First-principles data

compound  symmetry  case  functional  remark  result
hydroxylated monoclinic HfO2(-111), with 2.3 terminal OH and 2.3 bridging OH per nm²  -  surface Hf atom (bonded to 6 O, and to F of the adsorbate; 1.8 Å below the adsorbate-free surface's top heavy atom) beside intact adsorbed SF4, coverage 0.76 per nm²  PBEsol ΔSCF on r2SCAN+rVV10 geometries  its lab check passed, but had no case like this; partly dissociated, with a bond stretched by over 18%; at best metastable, as a reacted form is lower; less sure for a transition metal in a compound  core-level Hf 4f7/2 binding-energy shift (relative to the substrate's own line) 0.17 eV
Ru(0001), with a full layer of H in fcc hollows  -  C atom (bonded to 3 H and Al) of intact adsorbed AlMeCl2, coverage 0.99 per nm²  PBEsol ΔSCF on r2SCAN+rVV10 geometries  its lab check passed, but had no case like this  core-level C 1s binding energy (from the Fermi level, calibrated to one measured line) 282.65 eV
bismuth solute at the Σ5 (310)[001] coincidence-site-lattice symmetric tilt boundary in bcc molybdenum  -  solute at the most compressed Mo site of the GB, 1 atom per 0.78 nm²  r²SCAN  this method missed its lab check  segregation energy from a substitutional site in bulk Mo (negative if bound) -0.03 eV
the aqueous cleavage of the Si-N bond of Si(NHSiH3)(NH2)2-NH2 (a cluster model of silicon nitride) by water (helped by NH3)  -  3 further explicit waters, etchant at 1 mol/L, associative path  ωB97M-V/SMD//B3LYP-D4  this method missed its lab check  Gibbs energy of the third transition state relative to the separated reactants (Si-N breaks, 25 °C) 3.7 kJ/mol; Gibbs energy of the product complex relative to the separated reactants (25 °C) -40.3 kJ/mol
titanium substituted for molybdenum at the (114)[1-10] symmetrical tilt grain boundary in C11b-structured MoSi2  -  solute concentration at the boundary of 1 atom/0.81 nm²  PBEsol  not checked against measurements; the fracture surfaces are metastable  Rice-Wang change in the work of separation per solute atom (negative if embrittling) (solute at its most stable site on either fracture surface) -0.39 eV
bare AlN(10-10)  -  band of the C-H stretch of CH3 bonded to N (the 5th highest in wavenumber of 6 such; one mode per cell) at the reacting site after the step Hf(NMe2)4 → Hf(NMe2)3* + NMe2*, 0.9 nm² surface cell  rev-vdW-DF2  not checked against measurements; the product may have lower forms  infrared intensity (per cell, field normal to the surface) 0.9 km/mol
zinc-blende SiGe  F-43m  Cd on Si's site, an ordered alloy, charge -1, spin 1/2, about Cs symmetry, nucleus: Ge with 3 Si at 2.36 to 2.39 Å and 1 Cd at 2.52 Å, 4.14 Å from the atom with the most spin, mean of 2 alike  HSE06  sensitive to the k-mesh; the isotropic part lacks core polarization  isotropic ⁷³Ge hyperfine coupling a -4.25 MHz; axial ⁷³Ge hyperfine coupling b (A∥ = a + 2b) -2.11 MHz
sinoite (Si2N2O)  -  Bi replacing Si, total spin moment of 0 μB in the +1 charge state and 1 μB in the 0 charge state  r²SCAN  such barriers missed their lab check, and real ones can be far lower  classical capture barrier from the configuration-coordinate curves (hole capture at charge 0) 0.01 eV; Marcus capture barrier (hole capture at charge 0) 0.01 eV
N dangling bond (backed by two Si and one Ga) near the interface of Si3N4 on the polar faces of Al0.25Ga0.75N  -  1.5 Å into the amorphous Si3N4 from interface 1, the metal face, (0001), of Al0.25Ga0.75N against Si3N4, total charge 0, reaction: N-H + H′2 → N-H′ + HH′  r2SCAN + harmonic transition-state theory  one path at one site in one model; only H's modes are counted; no tunnelling; not checked against measurements  kinetic isotope effect on the forward rate, hydrogen over deuterium (at 125 °C) 3.1; kinetic isotope effect on the forward rate, hydrogen over deuterium (at 400 °C) 2.4; kinetic isotope effect on the reverse rate, hydrogen over deuterium (at 125 °C) 3.1; kinetic isotope effect on the reverse rate, hydrogen over deuterium (at 400 °C) 2.4
Si–N bond cleavage by F⁻ in the silicon nitride cluster model Si(NH2)3-NH2 in aqueous solution  -  4 additional explicit water molecules, 1 M etchant, associative mechanism  ωB97M-V/C-PCM//B3LYP-D4  this method missed its lab check; the change with temperature is unreliable; ωB97M-V's Si-N barriers are far below those from measured etch rates  log10 of the Eyring rate per bond in s⁻¹ (80 °C, 1 mol/L of etchant) 2.2
clean In0.5Ga0.5As(110)  -  etch step *InCl2 + Cl2(g) → *InCl2-Cl + Cl (on 1 As and 1 In), where Cl is shared with In (Cl2 splitting its Cl-Cl bond; once the site has reacted with 2 Cl2), 1.46 nm² supercell  r2SCAN+rVV10  a surface atom is also pulled from its site; the alloy is an ordered stand-in; the reacting atom has left the lattice  length of the new In-Cl bond in the product 2.41 Å
amorphous indium-gallium oxide (1:1 In:Ga)  -  O atom (bonded to 3 In and 1 Ga; 3.59 Å from the defect) at an O vacancy (charge 0; the missing O was bonded to 2 In and 2 Ga; nearest metals In at 2.0 Å, Ga at 2.0 Å, Ga at 2.4 Å, In at 2.9 Å and In at 3.4 Å)  LAK on r2SCAN geometries  such values missed their lab check; a learned potential made the glass  quadrupole coupling C_Q of ¹⁷O -2.24 MHz
diamond cubic Si  Fd-3m  Te on Si's site next to a vacancy of Si, charge 0, spin 1, about C3v symmetry, nucleus: Si with 4 Si at 2.36 to 2.37 Å, 3.97 Å from the atom with the most spin, mean of 6 alike  HSE06  the ground state is unsure; the isotropic part lacks core polarization  isotropic ²⁹Si hyperfine coupling a -11.6 MHz; axial ²⁹Si hyperfine coupling b (A∥ = a + 2b) -2.11 MHz
short-circuited Ru(0001)/HfO2(111)/Ru(0001) capacitor with a polar Pca2_1 film  -  6 cation planes thick, hcp Ru strained to fit the film, abrupt single-domain model, polarization counted from cubic fluorite, with 1/2 O added for each outermost cation at its top interface, polarized toward the top interface  r2SCAN+rVV10  not checked against measurements  shift of the top interface's electron barrier from the stoichiometric interface's 0.46 eV
cubic diamond (C)  -  substitutional Mn, charge 0, spin 1/2, about D2d symmetry, nucleus: C with 4 C at 1.51 to 1.55 Å, 2.55 Å from the atom with the most spin, mean of 4 alike  DD-PBE0 on HSE06 geometries  -  isotropic ¹³C hyperfine coupling a 24.1 MHz; axial ¹³C hyperfine coupling b (A∥ = a + 2b) 2.42 MHz; net spin on the atom (in its Voronoi cell) 0.015 electrons
GeO2(110) (rutile, P4_2/mnm, clean surface)  -  etch step *OH + *OH → *O + H2O(g) (H2O forming from OH and a neighbouring OH; once the site has reacted with 2 HF), cell area 1.07 nm²  HSE06-D3(BJ)//r2SCAN+rVV10  not checked against measurements; a better way to the gas may need less; sensitive to the slab's thickness  desorption energy of the gaseous product 1.84 eV
gas-phase dissociative electron attachment e⁻ + Te(NH2)(NHtBu) → Te(NH2)⁻ + NHtBu  -  -  ωB97M-V//ωB97X-D3(BJ)  not checked against measurements  thermochemical threshold energy at 0 K 0.58 eV
bare α-quartz SiO2(0001) closed by siloxane bridges  -  etch step (*O)2SiF2 + HCl(g) → (*O)SiClF2 + *OH (HCl breaking the Si-O back bond; once the site has reacted with 2 HF), cell area 1.44 nm²  HSE06-D3(BJ)//r2SCAN+rVV10 with a ωB97M-V cluster correction  r2SCAN+rVV10 missed its lab check on barriers  activation barrier (from the adsorbed state) 1.39 eV; transition-state energy (relative to the separated reactants) 1.15 eV; reverse barrier 0.89 eV; overall barrier (largest rise from any state to a later one) 1.39 eV
IrCp(CO)2 adsorbed on Ir(211) precovered with 7.7 NH per nm²  -  supercell area of 1.82 nm²  optB88-vdW//rev-vdW-DF2  the same calculation in rev-vdW-DF2 missed its lab check on clean surfaces; an adsorbate's ring lies on the surface, and has nearly left its metal; a pose with a barely broken bond is lower; an adsorbed state may be short-lived; it may split as it lands  change in adsorption energy from the clean surface (positive if weaker) 1.98 eV
Si DB backed by three Si atoms near the Si(001)/HfO2 interface  -  0.7 Å into the Si from interface 2, the lower (001) face of Si against HfO2, total charge 0, reaction: Si-H + H′2 → Si-H′ + HH′  r2SCAN+rVV10  one path at one site in one model; the same calculation in HSE06 missed its lab check  energy of the initial state relative to the neutral passivated site alone and H2 in the gas -0.07 eV; energy of the transition state relative to the neutral passivated site alone and H2 in the gas 1.74 eV; energy of the final state relative to the neutral passivated site alone and H2 in the gas 0.29 eV
β-Ga2O3  C2/m  Mg replacing Ga next to Sn replacing Ga, charge +1, spin 1/2, on the Ga site with 6 O at a mean 2.00 Å and the Ga site with 6 O at a mean 2.00 Å, about C1 symmetry, nucleus: Ga with 4 O at 1.81 to 1.92 Å, 1.92 Å from the atom with the most spin  r2SCAN on HSE06 geometries  -  quadrupole coupling eQVzz/h of ⁶⁹Ga 29.8 MHz; net spin on the atom (in its Voronoi cell) -0.006 electrons
the reaction Al(CH3CH(CH2)CH3)3* → Al(CH3CH(CH2)CH3)2* + CH3CH(CH2)CH3* on Al/Ni-terminated NiAl(110) precovered with 2.4 Me-amd per nm²  -  1.64 nm² cell, Me-amd: N,N'-dimethylacetamidinate  optB88-vdW//rev-vdW-DF2  the same calculation in rev-vdW-DF2 missed its lab check on clean surfaces' barriers; the layer rearranges into a higher form than its reference, and a lower one may exist; any barrier to entering the layer is left out  energy of the transition state relative to the gas-phase reactant -0.23 eV
cubic Al1 Ru1  Pm-3m  Ti-C pair (Ti on Al's site and interstitial C), CsCl prototype, 108-site supercell, pair distance 3.39 Å, 2 common host neighbours, C coordinated by 2 Al and 4 Ru  PBEsol on rescaled r2SCAN geometries  not checked against measurements  binding energy (positive if they attract) -0.010 eV
β-Si3N4  P63/m  Ge replacing Si next to Ge replacing Si, spin magnetic moments of 1 and 0 μB in charge states -1 and -2, respectively, metastable in charge state -1  DD-r2SCAN  it has rearranged away from the named sites; one charge is never the lowest (negative U); such values missed their lab check  emission width at 0 K (electron capture at charge -1) 0.60 eV; emission width at 0 K (hole capture at charge -2) 0.51 eV